DFT results

Compound & System & Method & Net spin on the atom (in its Voronoi cell) [electrons] & Net s spin on the atom (in its PAW sphere) [electrons] & Net p spin on the atom (in its PAW sphere) [electrons] & Net d spin on the atom (in its PAW sphere) [electrons] & Net f spin on the atom (in its PAW sphere) [electrons] \\
\hline
m-hafnia & substitutional Ir on the Hf site ($\mathrm{Ir_{Hf}}$), charge 0, spin 1/2, about C1 symmetry, nucleus: Ir with 6 O at 1.94 to 2.13 Å, part of the defect and with the most spin & HSE06 & 0.749 & 0.055 & 0.006 & 0.737 & 0.001 \\